Calculated properties

According to rev-vdW-DF2, InMe3 adsorbed on bare Au(111) (coverage 0.86 per nm², intact) (remark: the real surface's reconstruction is left out; at best metastable, as a reacted form is lower in r2SCAN+rVV10) has a minimum In-Au distance between adsorbate In and surface Au of 3.06 Å.